Calculated properties

* 2×1-reconstructed (100) face of silicon with each row consisting of identically oriented NH2–Si–Si–H dimers, band of the bend of NH bonded to two Si (the higher in wavenumber of 2 such; one mode per cell) at the reacting site after the step N-H* + SiMe3(NMe2) → N-SiMe3* + HNMe2, 1.2 nm² cell: GGA-PBEsol (remark: not checked against measurements; the product may have lower forms; rough, from few k-points) in-plane infrared intensity Ix + Iy per cell 49 km/mol